PET-OMAD-S (machine-learned potential) run on gallium nitride, ε_biax = +3% in the (0001) plane, all other strains zero finished: strain energy per atom = 26.76 meV/atom, average in-plane stress (tensile positive) = 11.70 GPa
PET-OMat-S (machine-learned potential) run on delta3-molybdenum mononitride, (0001) in-plane biaxial strain of -2% finished: strain energy per atom = 12.49 meV/atom, average in-plane stress (tensile positive) = -10.14 GPa
rev-vdW-DF2 run on Pt3SeS5 in P3m1, trigonal, ε_biax = +3% in the (0001) plane, all other strains zero finished: strain energy per atom = 25.22 meV/atom, average in-plane stress (tensile positive) = 6.940 GPa
PET-OMat-S (machine-learned potential) run on GeSi3O8 in C2/m, monoclinic, (001) in-plane biaxial strain of +0.5% finished: strain energy per atom = 0.657 meV/atom, average in-plane stress (tensile positive) = 2.499 GPa
DFT (PBEsol) run on calcium iodide in Pnnm, orthorhombic, [010] axis strained uniaxially by -0.8% finished: strain energy per atom = 0.129 meV/atom, σ (uniaxial, tension positive) = -0.129 GPa
DFT (PBE) run on CoPd3Si4 in Pm, monoclinic, (001) in-plane biaxial strain of -2.4% (remark: doubtful: it includes the strain energy of another functional's geometry) finished: strain energy per atom = 23.67 meV/atom
PET-MAD-S 1.6 (machine-learned potential) run on Pb3CdSeTe3 in Amm2, orthorhombic, [010]–[100] shear strain: +1.2% finished: strain energy per atom = 0.159 meV/atom, shearing stress (τ) = 0.129 GPa
PET-OMAD-S+D3(BJ) (machine-learned potential) run on Ga2Al3P2As3 in Imm2, orthorhombic, (100) in-plane biaxial strain of -1% finished: strain energy per atom = 2.008 meV/atom, average in-plane stress (tensile positive) = -1.528 GPa
MEAM (force field) run on Fe3Co in Cmmm, orthorhombic, [001] axis strained uniaxially by -0.75% finished: strain energy per atom = 0.451 meV/atom, σ (uniaxial, tension positive) = -1.659 GPa
DFT (PBE) run on Rb2PbO3 in Cmc21, orthorhombic, (001) in-plane biaxial strain of -2% finished: strain energy per atom = 4.577 meV/atom, average in-plane stress (tensile positive) = -1.681 GPa
PET-MAD-S 1.6 (machine-learned potential) run on HfSn3O8 in Pmmm, orthorhombic, [100]–[001] shear strain: +0.75% finished: strain energy per atom = 0.176 meV/atom, shearing stress (τ) = 0.672 GPa
rigid-ion Morse (force field) run on BaTiO3 in Pm, +1% biaxial strain in the (001) plane (remark: doubtful) finished: strain energy per atom = 1.609 meV/atom, average in-plane stress (tensile positive) = 1.997 GPa
MACE-MPA-0 (machine-learned potential) run on GST in Cm, monoclinic, [001] axis strained uniaxially by +2% finished: strain energy per atom = 1.543 meV/atom, σ (uniaxial, tension positive) = 0.737 GPa
MACE-MPA-0 (machine-learned potential) run on LaFeSi in P4/nmm, tetragonal, [110] axis strained uniaxially by -1% finished: strain energy per atom = 0.874 meV/atom, σ (uniaxial, tension positive) = -1.444 GPa
PET-OMAD-S (machine-learned potential) run on ZrMoN2 in P-3m1, trigonal, (0001) in-plane biaxial strain of -1.5% finished: strain energy per atom = 7.724 meV/atom, average in-plane stress (tensile positive) = -7.833 GPa
DFT (r2SCAN) run on In5P2Sb3 in Imm2, orthorhombic, [010] axis strained uniaxially by +1% finished: strain energy per atom = 0.682 meV/atom, σ (uniaxial, tension positive) = 0.693 GPa
CHGNet 0.3.0 (machine-learned potential) run on wurtzite copper hydride, (10-10) in-plane biaxial strain of +1% finished: strain energy per atom = 0.387 meV/atom, average in-plane stress (tensile positive) = 0.657 GPa
PET-OMat-S (machine-learned potential) run on Gd3CSb in Pm-3m, cubic, [110]–[001] shear strain: +6.75% finished: strain energy per atom = 13.37 meV/atom, shearing stress (τ) = 2.614 GPa
DFT (PBEsol) run on cubic spinel germanium nitride, [001] axis strained uniaxially by -1.5% finished: strain energy per atom = 2.207 meV/atom, σ (uniaxial, tension positive) = -4.350 GPa
DFT (PBE) run on cubic lanthanum aluminate in Pm-3m, cubic, (001) in-plane biaxial strain of +2.4% finished: strain energy per atom = 13.75 meV/atom, average in-plane stress (tensile positive) = 7.827 GPa
DFT (PBE) run on CoNiSi2 in Pmn21, orthorhombic, ε_biax = -1.5% in the (100) plane, all other strains zero (remark: doubtful) finished: strain energy per atom = 7.057 meV/atom
DFT (PBE) run on FeCoSi4 in R-3m, -1.2% biaxial strain in the (0001) plane (remark: doubtful) finished: strain energy per atom = 2.835 meV/atom
DFT (PBE) run on Hf2ZrTiO8 in C222, orthorhombic, ε_biax = +3.6% in the (001) plane, all other strains zero finished: strain energy per atom = 38.10 meV/atom, average in-plane stress (tensile positive) = 11.65 GPa
SevenNet-0 (machine-learned potential) run on NiFe in R-3m, rhombohedral, (0001) in-plane biaxial strain of +1% finished: strain energy per atom = 2.340 meV/atom, average in-plane stress (tensile positive) = 3.221 GPa
PET-OMat-S (machine-learned potential) run on beta-silicon nitride, [0001] axis strained uniaxially by +1% finished: strain energy per atom = 1.537 meV/atom, σ (uniaxial, tension positive) = 4.584 GPa
DFT (PBE) run on GeTiO4 in F-43m, cubic, (001) in-plane biaxial strain of -3% finished: strain energy per atom = 9.419 meV/atom, average in-plane stress (tensile positive) = -2.074 GPa
MACE-MPA-0 (machine-learned potential) run on VNbO4 in Pmma, +3% uniaxial strain along [010] finished: strain energy per atom = 6.599 meV/atom, σ (uniaxial, tension positive) = 3.772 GPa
MACE-MPA-0 (machine-learned potential) run on In5As3Sb2 in I-4m2, -0.8% biaxial strain in the (001) plane finished: strain energy per atom = 0.634 meV/atom, average in-plane stress (tensile positive) = -0.395 GPa
MACE-MPA-0 (machine-learned potential) run on InGaAsSb in R3m, +3% biaxial strain in the (10-10) plane finished: strain energy per atom = 12.95 meV/atom, average in-plane stress (tensile positive) = 2.260 GPa
DFT (LDA) run on BiTeI, sheet, +1.5% biaxial strain in its plane finished: strain energy per atom = 2.966 meV/atom, mean in-plane stress (σxx + σyy)/2 (negative in compression) = 0.568 N/m
r2SCAN+D3(BJ)-ATM run on HfSSe in P3m1, trigonal, (0001) in-plane biaxial strain of +3% finished: strain energy per atom = 20.25 meV/atom, average in-plane stress (tensile positive) = 4.305 GPa
PET-OMAD-S (machine-learned potential) run on NaSn2As2 in R-3m, rhombohedral, (0001) in-plane biaxial strain of -1.5% finished: strain energy per atom = 3.295 meV/atom, average in-plane stress (tensile positive) = -1.428 GPa